Compound; Case; Functional; Remark; Adsorption-induced vacuum level shift ΔE_vac (relative to the surface without adsorbate) [eV]
amorphous HfO2 with 6.7 OH groups/nm²; intact adsorbed HexSH, coverage 0.84 per nm²; r2SCAN on r2SCAN+rVV10 geometries; one small patch, and a learned potential made the glass; -0.09
clean Si(100)-p(2×2) with buckled dimers; reacted N2O (split into N2 (with no bond to the surface) and O (on Si)), coverage 0.85 per nm²; r2SCAN on r2SCAN+rVV10 geometries; other products may be lower; -0.08
(101) surface of α-cristobalite SiO2 with a single-silanol density of 4.9 nm⁻²; adsorbed product of the step O-Hf(NEtMe)3* + O3 → O-Hf(NEtMe)2(NMeCHMe-OOOH)* (earlier: Hf(NEtMe)4 binds at O-H and loses NEtMe as HNEtMe), coverage 0.61 per nm²; r2SCAN on r2SCAN+rVV10 geometries; the product may have lower forms; -0.43
a-Al2O3 with F coverage of 7.2 nm⁻²; intact adsorbed trisilylamine, coverage 0.90 per nm²; r2SCAN on r2SCAN+rVV10 geometries; "one small patch, and a learned potential made the glass; the surface is metastable, as it has a lower form"; -0.99
AlN(10-10) with coadsorbed NH2 and H, one on each first-layer Al and N atom, respectively; adsorbed product of the step N-H* + HfCl4 → N-HfCl3* + HCl, coverage 1.08 per nm²; r2SCAN on r2SCAN+rVV10 geometries; the product may have lower forms; 1.74
amorphous InGaZnO4 with 6.9 OH groups/nm²; reacted HCl (split into Cl (on In) and H (on O)), coverage 0.86 per nm²; r2SCAN on r2SCAN+rVV10 geometries; "one small patch, and a learned potential made the glass; the surface is metastable, as it has a lower form; other products may be lower"; 0.41
clean Ge(100)-p(2×2) with buckled dimers; reacted SiH2Cl2 (split into ClH2Si (on Ge) and Cl (on Ge)), coverage 0.78 per nm²; r2SCAN on r2SCAN+rVV10 geometries; other products may be lower; 0.22
(010)-oriented β-Ga2O3 with a hydroxylated surface (terminal OH: 5.8 × 10¹⁴ cm⁻², bridging OH: 5.8 × 10¹⁴ cm⁻²); adsorbed product of the step (O)2GaEt* + H2O → (O)2Ga(OH)* + C2H6 (earlier: GaEt3 binds at O-H and loses Et as C2H6, then the grafted group loses Et as C2H6 to another O-H), coverage 0.73 per nm²; r2SCAN on r2SCAN+rVV10 geometries; the product may have lower forms; 0.26
β-Si3N4(0001) surface with 6.0 NH2 and 6.0 NH groups per nm²; adsorbed product of the step N-BCl2* + NH3 → N-BCl(NH2)* + HCl (earlier: BCl3 binds at N-H and loses Cl as HCl), coverage 0.67 per nm²; r2SCAN on r2SCAN+rVV10 geometries; the product may have lower forms; 0.59
Si0.5Ge0.5(100)(2×1) surface with one hydrogen atom bonded to each end of every dimer; reacted SiF2 (inserted into a surface Ge-Si bond), coverage 0.82 per nm²; r2SCAN on r2SCAN+rVV10 geometries; "one random arrangement of the alloy; other products may be lower"; 0.34